1. gaseous PtF5, 10 Pa in 100 Pa N₂: unimolecular rate theory on CCSD(T)//PBE0-D3(BJ) (remark: the same calculation in ωB97M-V missed its lab check on main-group rates; the program warned about an electronic state; spin-orbit coupling is treated only roughly) log10 of an upper bound on the summed rates of all one-step unimolecular decomposition channels in s⁻¹ at 100 °C -2.7, log10 of an upper bound on the summed rates of all one-step unimolecular decomposition channels in s⁻¹ at 200 °C 0.4, log10 of an upper bound on the summed rates of all one-step unimolecular decomposition channels in s⁻¹ at 300 °C 2.3, log10 of an upper bound on the summed rates of all one-step unimolecular decomposition channels in s⁻¹ at 400 °C 3.5, lower bound on decomposition temperature T_dec, defined by a total one-step unimolecular rate of 0.01 s⁻¹ 120 °C
2. gaseous CH2CCHCHCHCCH, 10 Pa in 100 Pa N₂: unimolecular rate theory on PBE0-D3(BJ) (remark: the same calculation in ωB97M-V missed its lab check on main-group rates; faster routes may be missing) log10 of an upper bound on the summed rates of all one-step unimolecular decomposition channels in s⁻¹ at 100 °C -29.7, log10 of an upper bound on the summed rates of all one-step unimolecular decomposition channels in s⁻¹ at 200 °C -19.8, log10 of an upper bound on the summed rates of all one-step unimolecular decomposition channels in s⁻¹ at 300 °C -13.3, log10 of an upper bound on the summed rates of all one-step unimolecular decomposition channels in s⁻¹ at 400 °C -8.8, lower bound on decomposition temperature T_dec, defined by a total one-step unimolecular rate of 0.01 s⁻¹ 635 °C